Computed values

rev-vdW-DF2 gives SiBrN(CH3)2/MoSi2(10-11) (hexagonal phase, Si termination) a closest N(ads)–Si(surf) contact of 1.97 Å, a closest Si(ads)–Mo(surf) contact of 2.58 Å, a shortest adsorbate-surface Si-Si bond length of 2.62 Å, an intramolecular C–N bond length of the adsorbed species of 1.49 Å, an intramolecular N–Si bond length of the adsorbed species of 1.97 Å and an intramolecular Si–Br bond length of the adsorbed species of 2.31 Å.